Q: What does r2SCAN with HSE06 band edges give for Ho replacing Sn in orthorhombic O20Sn7Ti3 in Cmmm, orthorhombic (2c site at fractional coordinates (0.5, 0, 0.5), growth optimized for forming this defect) (remark: further charges may be stable)?
A: The E_form (E_F at midgap) is 0.97 eV.

Q: What does r2SCAN with HSE06 band edges give for an O vacancy in baddeleyite-type titanium dioxide in P2_1/c, monoclinic (4e site (0.44, 0.18, 0.65)) (remark: further charges may be stable)?
A: The ZPL for capture of a valence-band hole (initial charge state +1) is 2.88 eV, the Franck-Condon shift d_FC for capture of a hole by a center of charge +1 is 0.39 eV, the mean phonon energy ħω for hole capture at q = +1 is 71 meV, the lower bound on the Huang–Rhys factor S for hole capture in charge state +1 is 5.6, the classical energy barrier for hole capture by multiphonon emission at charge +1 is 3.94 eV and the PL peak position for radiative hole capture by the +1 charge state is 2.49 eV.

Q: What does r2SCAN+rVV10 give for a (0001)-oriented surface of trigonal GeSb4Se7 in P-3m1, trigonal (outermost layer Se, subsurface Sb, Se and Ge and, on the other side, outermost layer Se, subsurface Sb, Se and Sb)?
A: The average surface energy is 0.16 J/m^2, the cleavage energy is 20.1 meV Å⁻² and the azimuthally averaged mean surface stress (tensile > 0) is 0.1 N/m.

Task: estimate the DFT (r2SCAN) result for a (111)-oriented surface of orthorhombic Fe15Ge in Cmmm, orthorhombic (outermost layer 8 Fe, subsurface Fe7Ge).
Answer: work function Φ 4.84 eV

Task: estimate the DFT (r2SCAN) result for a dilute Zr impurity in eta-AuSn4 in Ccce, orthorhombic (remark: it replaces Sn).
Answer: ΔH_sol at saturation 0.84 eV and misfit volume ΔV -5.4 Å³ per solute atom

Q: What does r2SCAN+rVV10 with HSE06 band edges give for a Te antisite on the Ge site in monoclinic GeSc2Te4 in C2/m, monoclinic (in the growth regime where the defect forms most readily) (remark: further charges may be stable)?
A: The formation energy E_f of the defect with charge +2 for a Fermi level at the top of the valence band is 0.66 eV, the formation energy E_f of the defect with charge +1 for a Fermi level at the top of the valence band is 1.08 eV, the formation energy E_f of the defect with charge 0 for a Fermi level at the top of the valence band is 1.39 eV, the formation energy E_f of the defect with charge -1 for a Fermi level at the top of the valence band is 1.98 eV and the formation energy E_f of the defect with charge -2 for a Fermi level at the top of the valence band is 2.48 eV.

Q: What does r2SCAN+rVV10 give for orthorhombic BiS3Sb in Pnma, orthorhombic?
A: The exfoliation energy E_exf with the layer frozen at its bulk geometry is 33.6 meV Å⁻², the interlayer spacing in the crystal is 5.66 angstrom and the minimum interatomic separation between neighbouring layers is 3.39 angstrom.

Task: estimate the r2SCAN+rVV10 result for a (10-1)-oriented surface of monoclinic As5ITe7 in Cm, monoclinic (outermost layer I, subsurface Te, from the bulk band edges).
Answer: electron affinity χ 4.49 eV

Q: What does DFT (r2SCAN) give for a (100)-oriented surface of tetragonal zirconia (ZrO2) in P4_2/nmc, tetragonal (outermost layer ZrO2, subsurface ZrO2)?
A: The surface relaxation Δz of the outer Zr atoms (relative to the slab center, outward positive) is -0.19 angstrom and the surface relaxation Δz of the outer O atoms (relative to the slab center, outward positive) is 0.14 angstrom.

Task: estimate the r2SCAN+rVV10 with HSE06 band edges result for Se vacancy in Ge3TeSe2 in P3m1 (site 1c at 2/3 1/3 0.12, in the growth that favours it most) (remark: further charges may be stable).
Answer: E_form (E_F at midgap) 2.17 eV

Task: estimate the r2SCAN with HSE06 band edges result for Se on S's site in CuPt2S4 in P2/m (site 2n at 0.24 0.5 0.78, in the growth that favours it most).
Answer: formation energy E_f of the defect with charge 0 for a Fermi level at the top of the valence band 0.02 eV

Task: estimate the hybrid DFT (HSE06) result for a Mg vacancy in orthorhombic CuMgP in Pnma, orthorhombic.
Answer: charge-state transition level (0/1-) referenced to the VBM 0.01 eV, charge-state transition level (0/1-) under the CBM 0.48 eV, charge-state transition level (1-/2-) referenced to the VBM 0.05 eV and charge-state transition level (1-/2-) under the CBM 0.45 eV

Task: estimate the r2SCAN+rVV10 result for orthorhombic HgILiS in Pmma, orthorhombic.
Answer: average volume per atom 28.2 Å³/atom

Task: estimate the DFT (r2SCAN) result for a (001)-oriented surface of tetragonal CeCo2Si2 in I4/mmm, tetragonal (outermost layer a half layer of Ce, subsurface Si).
Answer: work function Φ 2.34 eV

Task: estimate the r2SCAN with HSE06 band edges result for F vacancy in SbO2F in Cc (remark: further charges may be stable).
Answer: number of unpaired electrons (q = +1) 0.00 and number of unpaired electrons (q = 0) 1

Q: What does r2SCAN with HSE06 band edges give for La on Rb's site in RbLaW2O8 in C2/m (remark: further charges may be stable)?
A: The number of unpaired electrons (q = +2) is 0.00, the number of unpaired electrons (q = +1) is 1 and the number of unpaired electrons (q = -1) is 1.